Within DFT-HSE06, Sc on Hf's site next to Ta on Hf's site in monoclinic HfO2 in P21/c (charge +1, spin 1/2, about C1 symmetry, nucleus: O with 3 Hf at 2.04 to 2.15 Å, 2.76 Å from the atom with the most spin) is found to have a net p spin on the atom (in its PAW sphere) of 0.047 electrons.
Within DFT-HSE06, the tantalum-lanthanum pair (Ta_Hf–La_Zr) in HfZrO4 in Pc, No. 7 (polar orthorhombic phase, Hf and Zr in alternate (001) planes, charge +1, spin 1/2, about C1 symmetry, nucleus: O with 1 O at 2.07 Å, 1 Hf at 2.08 Å, 1 Zr at 2.12 Å and 1 La at 2.32 Å, with the most spin) (remark: a lower, rearranged state exists) is found to have a net p spin on the atom (in its PAW sphere) of 0.457 electrons.
A scandium atom occupying an aluminum lattice site in alpha-Al2O3 in R-3c, No. 167 (charge +1, spin 1/2, about C1 symmetry, nucleus: O with 3 Al at 1.85 to 1.95 Å and 1 Sc at 2.04 Å, 2.49 Å from the atom with the most spin) was studied in DFT-HSE06, where its net p spin on the atom (in its PAW sphere) equals 0.046 electrons.